First-principles data

DFT (PBEsol) run on 2H-AlN(11-20) surface, 6.3 Å film (remark: doubtful: it includes the strain energy of another functional's geometry) finished: specific surface energy = 2.35 J/m2
DFT (PBEsol) run on TiHfLi2K2N4 (space group I-42m, #121) finished: compression modulus = 66 GPa
DFT-LDA run on BN, neutral vacancy on the N sublattice (V(N)) in a sheet, 32-atom cell, N-rich (remark: doubtful: it includes the strain energy of another functional's geometry) finished: energy of formation = 8.65 eV
r2SCAN meta-GGA run on Si5C4Ge (space group Cm), neutral C vacancy (site 2 of 2), 30-atom cell, from the pure elements finished: energy of formation = 3.89 eV
DFT (PBEsol) run on WMoSeTe3 (space group C2/m), sheet, 1 layer (remark: doubtful: it includes the strain energy of another functional's geometry) finished: E_f = -0.28 eV per atom
PBE+D3(BJ) run on WNbSe2Te2 (space group P-6m2, #187) finished: elastic stiffness coefficient c11 = 66.83 GPa, elastic stiffness coefficient c12 = 74.39 GPa, elastic stiffness coefficient c13 = 20.93 GPa, elastic stiffness coefficient c33 = 61.55 GPa, elastic stiffness coefficient c44 = 22.50 GPa
DFT-LDA run on NbVO4 (space group Imm2, #44), neutral vacancy on the vanadium sublattice (v(V)), 24-atom cell finished: DOS within ~0.4 eV of EF = 0.331 states/eV per atom, spin polarisation near the Fermi level = 60.17 %, cell spin magnetic moment = 2.825 Bohr magnetons, maximum local spin moment = 0.925 Bohr magnetons
DFT (PBE) run on Ta2O5(0 1 0) surface (space group Pmmn, #59), 13.1 Å film finished: ionisation energy = 5.61 eV
DFT (PBE) run on Zn2CaAs2(10-11) surface (space group P-3m1, #164), 12.9 Å film finished: ionisation energy = 4.62 eV
DFT (PBEsol) run on CuPt-ordered GaInP2(11-20) surface, 6.0 Å film finished: average nearest-neighbor distance = 2.316 angstrom, vertical distance between the film's topmost and bottommost nuclei = 4.580 angstrom, shortest interatomic distance = 2.168 angstrom
PET-OMAD-S (machine-learned potential) run on gamma-AlH3(0 1 0) surface, 11.0 Å film finished: specific surface energy = 0.50 J/m2
r2SCAN meta-GGA run on Sb4SeTe5, neutral Se-on-Sb antisite (next to 1 Se and 5 Te) in a sheet, 20-atom cell, from the pure elements (remark: doubtful: it includes the strain energy of another functional's geometry) finished: energy of formation = 1.07 eV
DFT (PBEsol) run on In2GaAlAs2P2 (space group P1), Sn substituting for In (site 1 of 4), 1 in 8 finished: cell parameter a = 4.098 angstrom, cell parameter along the b axis = 7.096 angstrom, cell parameter along the c axis = 14.13 angstrom, average distance from the dopant site to its 4 nearest neighbors = 2.584 angstrom, atomic volume change ΔΩ/Ω0 = 0.908 %
DFT (PBE) run on InGa2SbAs2 (space group P3m1), Cd substituting for Ga (next to 1 As and 3 Sb), 25% Cd finished: DOS within ~0.4 eV of EF = 0.158 states/eV per atom
DFT (PBEsol) run on TaNaO3(11-20) surface (space group R3c, #161), 5.5 Å film finished: specific surface energy = 0.95 J/m2
DFT (PBE) run on B3 AlAs(1 1 0) surface, 6.1 Å film finished: electron affinity χ = 5.02 eV [experiment: AlAs (F-43m): electron affinity 3.5 eV (300 K)]
DFT (PBE) run on Ta2NbSi6 (space group C222) finished: DOS within ~0.2 eV of EF = 0.370 states/eV per atom
DFT (PBE) run on ZnCdTe2(11-20) surface (space group R3m, #160), 4.4 Å film finished: ionisation energy = 5.29 eV
PET-OMat-S (machine-learned potential) run on GaInAs2(0 1 0) surface (space group Cm, #8), 6.3 Å film finished: specific surface energy = 0.50 J/m2
DFT (PBEsol) run on γ-CuTi-type AgTi(1 1 0) surface, 4.1 Å film finished: specific surface energy = 1.73 J/m2
HSE06 hybrid DFT run on 8H-SiC (space group P63mc, #186), substitutional N impurity at the C site (N(C)) (site 1 of 4), 12.5% N (remark: doubtful) finished: cell spin magnetic moment = 0.278 Bohr magnetons, maximum local spin moment = 0.032 Bohr magnetons
MACE-MPA-0 (machine-learned potential) run on Nb3Sb (space group P42/mmc), V substituting for Nb (site 1 of 2), under -2.4% of biaxial strain in the (001) plane, 1 in 24 finished: substitutional energy = 0.03 eV
DFT (PBEsol) run on WHfCN (space group P3m1, #156) finished: E_f = -0.74 eV per atom
PBE+D3(BJ) run on Sn3S5Se (space group P3m1, #156) finished: calculated maximum bandgap in the neighbourhood of the Fermi energy = 0.800 eV, calculated energy gap between occupied and unoccupied states = 0.800 eV